Crystal; Space group; Functional; net magnetization [μ_B/atom]
AgPb4O4Cl; P4/n; r2SCAN+rVV10; 0.0